hexagonal tantalum titanium carbide (TaTi2C2) (P63/mmc, hexagonal)
functional: PET-OMat-S (machine-learned potential)
heat of formation: -0.69 eV/atom

rhombohedral intermetallic Ta2W3Ti2 (R-3m, rhombohedral)
functional: r2SCAN+SOC
heat of formation: 0.02 eV/atom

CuAuAgIn (Pmm2)
functional: GGA-PBEsol
heat of formation: -0.05 eV/atom

tetragonal intermetallic Ni6CuAgAl4 (I4/mmm, tetragonal)
functional: HSE
heat of formation: -0.43 eV/atom